formula, space group, system, theory, remark, "defect–dislocation binding energy at EF = EV + 0.34 eV, positive for attraction [eV]", "defect–dislocation binding energy at EF = EV + 2.18 eV, positive for attraction [eV]"
SiC, F-43m, "Ni on Si's site at the Si core of the Lomer edge dislocation, Burgers vector 1/2⟨110⟩, line along ⟨110⟩, glide plane (001), core structure: 5/7 ring, one defect per 12.3 Å of line", HSE06 on r²SCAN geometries, the same calculation in r2SCAN missed its lab check in Si; the crystal between the cell's cores is strongly sheared, 1.65, 1.28